[LDA] monoclinic ordered In0.4Al0.4Ga0.2P (space group No. 5) (remark: doubtful: it includes the strain energy of another functional's geometry): heat of formation = -0.41 eV/atom
[MACE-MPA-0 (machine-learned potential)] cubic Pb2ZrRuO6 (space group No. 225): heat of formation = -1.85 eV/atom
[PBE] orthorhombic ordered Ge0.25Si0.75O2 (space group No. 65) (remark: doubtful: it includes the strain energy of another functional's geometry): heat of formation = -2.27 eV/atom
[revPBE] tetragonal ordered Ge0.5Si2.5N4 (space group No. 82): heat of formation = -0.78 eV/atom